DFT results

| compound | functional | remark | result |
|---|---|---|---|
| Ta on a Cd2SeTe (001) substrate | r²SCAN | - | energy per unit interface area 0.33 J m⁻² |
| single-layer GeS on an Os (0001) electrode | r2SCAN+rVV10 | the sheet didn't stay whole | W_ad (unrelaxed) 2.293 J m⁻²; interlayer spacing at the contact 2.233 angstrom; work function Φ of the contact 5.451 eV; vacuum level change (sheet-covered minus bare surface) -1.427 eV |